Relaxed structures from a DFT study of the P vacancy at the In core of the perfect 60° dislocation in InP (F-43m)

They can include metastable forms and reference structures, such as a clean host or a free molecule. Learned potentials proposed many of the starting structures, and made any amorphous part.

The defect in the dipole's cell (In288P287, charge -3), relaxed in r2SCAN:
575
Lattice="19.6787 -20.5315 -0.9592 23.5939 20.5315 0.4259 0 0 16.707" pbc="T T T"
P 23.942 -3.827 -0.073
In 19.053 -2.966 -0.07
In 26.36 -2.965 -0.078
P 16.71 -3.872 0.043
P 31.59 -3.54 0.021
P 21.716 -7.244 0.123
P 29.096 -7.17 0.11
In 24.124 -6.388 0.08
In 31.527 -6.176 0.143
P 21.525 -17.527 0.226
In 23.976 -16.654 0.213
P 24.142 -14.085 0.23
In 26.586 -13.246 0.228
P 26.647 -10.66 0.184
In 21.779 -9.806 0.203
In 29.083 -9.778 0.198
In 16.904 -6.412 0.214
P 11.415 -0.63 0.241
In 16.793 -16.682 0.288
In 19.343 -13.237 0.277
P 19.381 -10.677 0.271
In 34.253 -2.803 0.265
P 16.953 -14.121 0.359
In 14.617 -9.843 0.417
P 14.548 -7.311 0.421
In 12.056 -3.084 0.459
P 34.997 -0.32 0.496
P 12.238 -10.7 0.562
P 42.166 -0.458 0.577
In 37.495 0.416 0.61
In 9.821 -6.623 0.655
P 7.409 -7.347 0.782
P 9.798 -4.132 0.81
P 37.999 2.962 0.787
In 5.349 -2.939 0.945
In 35.846 7.311 0.928
In 33.457 4.041 0.98
P 33.439 6.56 1.039
In 1.326 0.47 1.112
In 31.021 10.661 1.126
P 6.031 -0.449 1.153
In 8.562 0.386 1.171
P 9.212 2.901 1.199
P 31.099 3.185 1.192
P 11.776 6.267 1.249
In 28.682 7.325 1.212
P 14.206 9.852 1.23
P 28.621 9.859 1.235
P 16.695 13.327 1.228
In 11.795 3.62 1.278
P 26.322 6.412 1.325
In 14.19 7.236 1.308
P 21.482 9.821 1.34
In 16.634 10.737 1.281
In 23.883 10.695 1.32
In 19.152 14.126 1.342
In 26.337 14.157 1.313
P 16.858 2.963 1.441
In 26.487 3.86 1.39
P 19.116 6.398 1.376
In 21.524 7.259 1.376
P 23.944 13.255 1.352
P 19.381 16.683 1.391
P 26.535 16.708 1.405
In 21.837 17.562 1.429
P 14.917 -0.55 1.471
P 24.128 2.962 1.48
In 19.27 3.832 1.473
In 17.26 0.411 1.627
P 22.197 -0.448 1.707
P 29.358 -0.412 1.722
In 24.584 0.427 1.683
P 20.284 -3.84 2.037
P 27.692 -3.79 2.044
In 22.67 -2.978 1.99
In 15.495 -3.001 2.112
In 30.153 -2.883 2.064
In 31.478 0.834 2.083
P 25.377 -7.234 2.18
In 20.488 -6.392 2.204
In 27.805 -6.362 2.185
In 20.354 -16.656 2.318
In 22.941 -13.227 2.319
P 22.994 -10.66 2.292
P 30.277 -10.711 2.302
In 25.416 -9.806 2.267
P 18.108 -7.27 2.3
P 32.726 -7.144 2.264
P 17.943 -17.558 2.367
P 20.527 -14.095 2.359
In 18.185 -9.82 2.363
In 35.202 -6.357 2.384
P 35.391 -3.786 2.388
In 15.798 -13.238 2.456
P 15.805 -10.695 2.49
In 13.354 -6.48 2.523
P 13.216 -3.957 2.527
In 37.905 -2.979 2.54
In 11.041 -9.915 2.668
P 11.009 -7.403 2.73
P 38.631 -0.488 2.681
In 41.054 0.438 2.671
In 34.139 0.67 2.721
In 6.284 -6.459 2.892
In 8.766 -3.179 2.928
In 36.948 3.909 2.893
P 6.367 -3.918 3.014
P 37.011 6.445 2.992
P 34.561 3.159 3.059
P 2.44 -0.422 3.209
In 4.907 0.463 3.239
In 32.258 7.349 3.15
P 32.216 9.87 3.207
P 9.513 -0.734 3.294
P 5.478 2.994 3.262
In 7.986 3.801 3.283
In 29.955 4.019 3.311
P 8.105 6.387 3.281
P 29.866 6.539 3.305
In 10.569 7.202 3.324
In 27.447 10.722 3.329
In 13.004 10.772 3.307
In 13.551 0.262 3.436
P 13.137 2.847 3.389
P 15.45 6.382 3.413
In 17.872 7.259 3.446
In 25.127 7.27 3.416
P 17.849 9.838 3.379
P 25.067 9.826 3.402
In 20.275 10.685 3.424
P 20.346 13.25 3.432
P 27.474 13.264 3.387
In 22.765 14.125 3.443
P 27.66 2.997 3.493
In 15.556 3.794 3.496
P 22.739 6.397 3.466
P 22.991 16.683 3.516
In 25.412 17.597 3.503
P 20.526 2.972 3.576
In 22.916 3.839 3.556
P 18.546 -0.452 3.752
P 25.772 -0.467 3.826
In 20.927 0.427 3.756
In 28.113 0.477 3.786
P 23.936 -3.841 4.101
In 19.047 -2.971 4.103
In 26.358 -2.984 4.102
P 16.706 -3.88 4.217
P 31.581 -3.562 4.23
P 21.709 -7.253 4.298
P 29.089 -7.182 4.295
In 24.117 -6.4 4.257
In 31.523 -6.206 4.337
P 21.51 -17.53 4.407
In 23.965 -16.659 4.393
P 24.136 -14.09 4.409
In 26.581 -13.252 4.406
P 19.376 -10.683 4.447
P 26.642 -10.667 4.363
In 21.774 -9.813 4.379
In 29.079 -9.789 4.38
In 16.899 -6.42 4.388
P 11.412 -0.629 4.421
In 16.804 -16.684 4.47
P 16.948 -14.125 4.534
In 19.339 -13.242 4.454
In 34.225 -2.907 4.495
In 14.611 -9.859 4.591
P 14.545 -7.324 4.595
In 12.055 -3.084 4.638
P 12.237 -10.731 4.734
P 35.157 -0.481 4.71
In 9.819 -6.623 4.837
P 42.13 -0.454 4.786
In 37.573 0.425 4.784
P 7.409 -7.354 4.964
P 9.797 -4.132 4.989
P 38.01 2.961 4.973
In 5.342 -2.938 5.119
In 35.844 7.274 5.1
In 33.418 4.009 5.188
P 33.434 6.531 5.222
P 6.02 -0.448 5.339
In 1.302 0.468 5.302
In 31.022 10.652 5.322
In 8.553 0.384 5.351
P 9.208 2.898 5.377
P 31.072 3.134 5.399
P 11.772 6.26 5.426
In 28.662 7.351 5.395
P 14.204 9.835 5.412
P 28.613 9.879 5.41
P 16.715 13.268 5.448
In 11.792 3.614 5.455
P 19.115 6.397 5.544
P 26.315 6.407 5.504
In 14.188 7.223 5.487
P 21.479 9.823 5.514
In 16.642 10.689 5.472
In 23.881 10.696 5.493
P 23.937 13.257 5.527
In 19.16 14.109 5.531
In 26.333 14.154 5.487
P 14.923 -0.553 5.646
P 16.861 2.96 5.615
In 19.274 3.83 5.646
In 26.481 3.853 5.587
In 21.524 7.257 5.551
P 19.389 16.67 5.597
P 26.528 16.706 5.583
In 21.843 17.558 5.617
P 24.117 2.962 5.66
In 17.269 0.407 5.802
P 22.148 -0.463 5.884
P 29.314 -0.426 5.913
In 24.518 0.423 5.872
P 20.272 -3.851 6.21
P 27.672 -3.806 6.226
In 22.657 -2.989 6.161
In 15.496 -3.005 6.288
In 30.125 -2.881 6.269
In 31.497 0.735 6.281
In 25.407 -9.818 6.445
P 25.365 -7.247 6.357
In 20.478 -6.402 6.379
In 27.791 -6.375 6.369
In 20.337 -16.665 6.502
P 20.515 -14.104 6.539
In 22.93 -13.236 6.498
P 22.984 -10.67 6.47
P 30.273 -10.723 6.482
In 18.176 -9.83 6.54
P 18.1 -7.281 6.476
P 32.72 -7.16 6.455
P 17.923 -17.569 6.558
In 15.787 -13.254 6.635
In 35.198 -6.392 6.586
P 35.389 -3.828 6.601
P 15.797 -10.709 6.666
In 13.354 -6.488 6.698
P 13.217 -3.964 6.702
In 37.892 -2.98 6.734
In 11.042 -9.93 6.84
In 34.165 0.579 6.818
P 11.01 -7.416 6.904
P 38.551 -0.478 6.931
In 40.99 0.43 6.889
In 6.279 -6.451 7.064
In 8.766 -3.177 7.104
In 36.923 3.882 7.088
P 6.366 -3.913 7.187
P 34.552 3.082 7.229
P 37.003 6.421 7.17
P 2.405 -0.418 7.406
In 4.882 0.459 7.423
P 5.467 2.989 7.441
In 32.271 7.3 7.354
P 32.225 9.833 7.391
P 9.518 -0.734 7.467
In 7.979 3.795 7.46
In 29.952 4.061 7.48
P 8.1 6.38 7.459
P 29.851 6.574 7.477
In 10.566 7.193 7.502
In 27.44 10.723 7.511
In 13.001 10.758 7.489
In 13.556 0.259 7.61
P 13.138 2.843 7.565
P 15.452 6.373 7.591
P 22.736 6.394 7.644
In 17.879 7.24 7.626
In 25.124 7.27 7.594
P 17.86 9.813 7.568
P 25.062 9.826 7.576
In 20.277 10.683 7.606
P 20.348 13.251 7.626
P 27.472 13.264 7.562
In 22.766 14.127 7.625
P 27.67 2.981 7.671
In 15.557 3.787 7.673
In 22.914 3.835 7.741
P 22.988 16.686 7.708
In 25.408 17.595 7.685
P 20.523 2.971 7.758
P 18.544 -0.454 7.937
P 25.703 -0.484 7.996
In 20.924 0.425 7.951
In 28.045 0.435 7.966
P 23.907 -3.857 8.273
In 19.047 -2.974 8.281
In 26.321 -2.994 8.273
In 24.102 -6.412 8.433
P 16.705 -3.883 8.394
P 31.561 -3.564 8.41
P 26.635 -10.675 8.54
P 21.696 -7.264 8.474
P 29.08 -7.193 8.472
In 31.507 -6.196 8.52
P 21.496 -17.539 8.587
In 23.954 -16.666 8.571
P 24.129 -14.097 8.585
In 19.325 -13.251 8.633
In 26.575 -13.26 8.583
P 19.366 -10.692 8.624
In 21.764 -9.823 8.557
In 29.072 -9.797 8.558
In 16.897 -6.425 8.566
P 11.417 -0.631 8.594
In 16.77 -16.698 8.661
P 16.935 -14.138 8.714
In 34.236 -2.904 8.697
In 14.608 -9.867 8.768
P 14.543 -7.331 8.772
In 12.057 -3.086 8.812
P 12.234 -10.743 8.909
In 9.82 -6.623 9.007
P 34.938 -0.434 9.002
P 42.047 -0.438 9.019
In 37.388 0.404 9.039
P 7.407 -7.343 9.133
P 9.799 -4.132 9.162
P 37.979 2.931 9.166
In 5.347 -2.94 9.296
In 35.834 7.261 9.279
In 31.443 0.692 9.379
In 33.478 3.877 9.427
P 33.454 6.434 9.413
P 6.029 -0.452 9.505
In 8.559 0.383 9.522
In 1.244 0.464 9.501
In 31.016 10.667 9.479
P 9.208 2.896 9.552
P 31.054 3.227 9.567
In 11.793 3.611 9.631
P 11.771 6.255 9.603
In 28.66 7.351 9.585
P 14.205 9.826 9.591
P 28.611 9.881 9.589
P 16.721 13.248 9.638
In 26.489 3.853 9.749
P 19.115 6.395 9.73
P 26.312 6.408 9.681
In 14.188 7.217 9.663
In 21.524 7.253 9.728
P 21.481 9.817 9.693
In 16.645 10.677 9.653
In 23.882 10.693 9.67
P 23.944 13.251 9.702
In 19.153 14.128 9.72
In 26.338 14.151 9.664
P 14.922 -0.552 9.825
P 16.86 2.96 9.795
P 24.125 2.959 9.843
In 19.272 3.828 9.828
P 19.369 16.694 9.805
P 26.535 16.701 9.757
In 21.823 17.566 9.805
In 17.266 0.408 9.984
P 22.169 -0.456 10.079
P 29.26 -0.42 10.082
In 24.549 0.421 10.088
In 22.658 -2.986 10.343
P 20.273 -3.85 10.39
P 27.629 -3.82 10.383
In 30.058 -2.867 10.419
P 25.351 -7.257 10.532
In 27.773 -6.382 10.539
In 15.498 -3.004 10.465
P 22.978 -10.676 10.645
In 25.399 -9.825 10.621
P 32.717 -7.164 10.624
In 20.477 -6.402 10.558
P 17.904 -17.58 10.741
In 20.319 -16.673 10.679
P 20.51 -14.109 10.714
In 22.925 -13.242 10.674
P 30.271 -10.725 10.658
In 18.169 -9.835 10.717
P 18.099 -7.283 10.654
In 15.764 -13.273 10.812
P 15.791 -10.721 10.842
In 35.194 -6.375 10.76
P 35.362 -3.835 10.81
In 13.356 -6.484 10.872
P 13.219 -3.961 10.878
In 37.827 -2.94 10.932
In 11.043 -9.92 11.008
P 11.011 -7.408 11.076
In 40.827 0.433 11.116
In 6.283 -6.453 11.241
In 33.594 0.2 11.224
In 8.769 -3.178 11.28
P 38.327 -0.403 11.251
In 36.858 3.816 11.286
P 36.982 6.377 11.342
P 6.37 -3.914 11.364
P 34.542 2.792 11.46
In 32.26 7.339 11.475
P 32.22 9.863 11.546
P 9.519 -0.734 11.642
P 2.432 -0.429 11.556
In 4.899 0.458 11.587
P 5.471 2.989 11.613
In 7.981 3.795 11.635
P 8.1 6.379 11.635
P 13.138 2.845 11.743
In 29.956 4.044 11.665
P 29.858 6.568 11.662
In 10.565 7.193 11.677
In 27.445 10.724 11.691
In 12.998 10.762 11.66
P 27.475 13.265 11.742
In 13.556 0.261 11.789
P 15.451 6.377 11.771
P 22.737 6.397 11.823
In 17.876 7.247 11.81
In 25.124 7.273 11.77
P 17.856 9.822 11.76
P 25.066 9.828 11.754
In 20.278 10.678 11.78
P 20.357 13.242 11.794
In 22.772 14.12 11.798
P 20.525 2.973 11.937
P 27.668 3.005 11.856
In 15.556 3.79 11.851
In 22.915 3.838 11.915
P 22.999 16.675 11.873
In 25.416 17.587 11.858
P 18.546 -0.45 12.117
In 20.926 0.428 12.132
P 25.802 -0.441 12.209
In 28.17 0.489 12.161
In 26.344 -2.966 12.447
P 23.928 -3.836 12.455
P 31.481 -3.6 12.517
In 19.051 -2.969 12.46
P 29.062 -7.206 12.64
In 24.115 -6.394 12.609
P 16.709 -3.876 12.572
In 34.037 -2.452 12.618
In 23.96 -16.664 12.743
P 26.63 -10.678 12.717
In 21.776 -9.807 12.732
In 29.064 -9.801 12.732
P 21.708 -7.248 12.653
In 16.903 -6.416 12.742
In 31.477 -6.197 12.668
P 21.506 -17.535 12.755
In 16.802 -16.644 12.837
P 24.13 -14.096 12.761
In 26.575 -13.26 12.76
In 19.343 -13.227 12.807
P 19.378 -10.671 12.801
P 11.417 -0.631 12.771
P 16.954 -14.093 12.894
In 14.618 -9.85 12.94
P 14.549 -7.317 12.948
In 12.058 -3.085 12.989
P 12.243 -10.712 13.08
P 42.116 -0.459 13.114
In 9.822 -6.622 13.184
P 7.41 -7.345 13.311
P 9.8 -4.131 13.34
In 37.094 0.586 13.387
P 38.03 3.016 13.365
In 35.86 7.297 13.435
In 5.35 -2.939 13.472
In 33.5 4.033 13.454
P 33.456 6.551 13.541
In 1.288 0.465 13.639
P 6.035 -0.451 13.678
In 8.564 0.384 13.699
P 9.211 2.899 13.727
P 31.143 3.179 13.698
In 31.021 10.663 13.654
In 31.891 0.721 13.764
In 11.794 3.617 13.808
P 11.774 6.262 13.78
In 14.188 7.229 13.841
In 28.671 7.352 13.76
P 14.205 9.841 13.768
P 28.616 9.881 13.772
In 16.639 10.706 13.841
In 23.885 10.693 13.848
P 16.718 13.283 13.822
In 26.339 14.151 13.843
In 26.475 3.873 13.918
P 19.116 6.397 13.909
P 26.316 6.424 13.86
In 21.524 7.256 13.906
P 21.483 9.819 13.87
P 23.946 13.251 13.88
In 19.163 14.121 13.88
P 19.389 16.675 13.941
P 26.538 16.702 13.935
P 14.921 -0.55 14.002
P 16.86 2.962 13.973
P 24.121 2.965 14.02
In 19.272 3.831 14.004
In 21.837 17.552 13.968
P 29.588 -0.336 14.215
In 17.265 0.41 14.161
P 22.178 -0.449 14.257
In 24.558 0.427 14.253
In 22.669 -2.977 14.521
P 20.283 -3.838 14.569
P 27.674 -3.776 14.572
In 15.497 -3.001 14.643
In 30.123 -2.859 14.562
P 25.374 -7.231 14.71
In 20.489 -6.388 14.736
In 27.8 -6.352 14.711
P 22.991 -10.66 14.822
P 30.284 -10.706 14.832
In 25.412 -9.804 14.797
P 18.11 -7.262 14.832
P 32.731 -7.112 14.779
P 35.329 -3.596 14.785
In 34.559 0.696 14.849
P 17.944 -17.559 14.903
In 20.35 -16.657 14.853
P 20.524 -14.095 14.889
In 22.938 -13.227 14.851
In 18.19 -9.81 14.896
In 35.181 -6.202 14.875
In 15.808 -13.214 14.995
P 15.811 -10.674 15.023
In 13.356 -6.482 15.051
P 13.219 -3.959 15.056
In 37.872 -2.932 15.053
In 11.045 -9.921 15.187
P 38.591 -0.451 15.211
In 41.008 0.441 15.212
P 11.011 -7.408 15.255
In 6.284 -6.452 15.418
In 36.933 3.979 15.436
P 6.369 -3.914 15.542
In 8.768 -3.178 15.457
P 37.017 6.503 15.532
P 34.564 3.187 15.574
P 2.442 -0.423 15.72
In 32.267 7.333 15.655
P 32.221 9.859 15.726
P 9.516 -0.733 15.82
In 4.909 0.461 15.761
P 5.478 2.993 15.788
In 7.987 3.801 15.812
In 29.978 3.988 15.783
P 8.107 6.387 15.811
P 29.878 6.519 15.821
In 13.011 10.799 15.833
P 13.137 2.847 15.92
P 15.451 6.38 15.946
In 10.572 7.207 15.855
In 25.124 7.276 15.95
P 17.859 9.825 15.93
P 25.067 9.831 15.934
In 27.446 10.725 15.871
P 27.476 13.265 15.922
In 13.553 0.263 15.965
P 27.674 3.008 16.009
In 15.555 3.793 16.027
P 22.737 6.401 16
In 17.875 7.25 15.985
In 20.281 10.682 15.956
P 20.356 13.245 15.969
In 22.771 14.12 15.975
P 23.002 16.676 16.047
In 25.418 17.595 16.032
P 20.524 2.975 16.113
In 22.913 3.844 16.09
In 28.242 0.509 16.235
P 18.546 -0.447 16.292
P 25.869 -0.435 16.342
In 20.926 0.431 16.305
